{"formula": "KAgF₄ (potassium tetrafluoroargentate(III))", "sg": "I4/mcm", "xc": "DFT-r2SCAN", "ρ_calc [g/cm³]": 3.75, "decomposition energy (negative if stable) [meV atom⁻¹]": -75, "cohesive energy of the solid [eV/atom]": 3.13, "experimental value": "density = 3.81 g/cm³ (KBrF4 type, powder, X-ray density)"}